Calculated properties

[DFT-r2SCAN] BiIr4S8 [C2/m, No. 12]: bulk modulus K = 121 GPa
[DFT-r2SCAN] Ti4IrIn [C2/m] (remark: metallic, and in good metals electrons carry most of the heat): B/G = 2.09, P-wave velocity V_P = 5.40 km/s, shear wave velocity = 2.92 km/s, Debye velocity = 3.26 km/s, Θ_D = 379 K, minimum lattice thermal conductivity = 0.95 W/m·K